First-principles data

Within r2SCAN+rVV10, CsPSe4 in C2/m is found to have a magnetization M of 0.00 μ_B/atom.

Na2AlMoO4 in C2/m was studied in r2SCAN+U, where its density equals 4.67 g/cm^3.

Fe2CoNi in Fm-3m was studied in r²SCAN, where its G equals 48.4 GPa and its elastic modulus (E) equals 134 GPa.

Within PBE, caesium oxide in Pbcn is found to have a magnetization M of 0.00 μ_B/atom.

Within r²SCAN, LaMgNi4 in F-43m is found to have a formation energy from the elements of -0.24 eV per atom.

Within r²SCAN, NaSnSb in R-3m is found to have a volume of 32.0 Å^3/atom.

Within r²SCAN, TiWFeB2 in Cmmm is found to have a magnetization M of 0.00 μ_B/atom.

Within r²SCAN, titanium difluoride in Fm-3m is found to have a largest local moment of 1.46 μB, a spontaneous magnetization of 0.00 T and a min(E_non-FM) − E_FM of -3 meV per magnetic atom.

Within r²SCAN, Mn2Ag in I4/mmm is found to have a magnetization M of 0.00 μ_B/atom.

RbClO4 in C2/m was studied in r²SCAN, where its magnetization M equals 0.00 μ_B/atom.

Within r2SCAN+rVV10, ordered Cs0.5Li0.5Cl in C2/c is found to have a centre of gravity of the occupied Cs p-orbital PDOS of -5.92 eV and a Cl p-band minimum minus Cs p-band maximum of 4.24 eV.

Within r²SCAN, EuNi2P2 in I4/mmm is found to have a G of 78 GPa and an elastic modulus (E) of 191 GPa.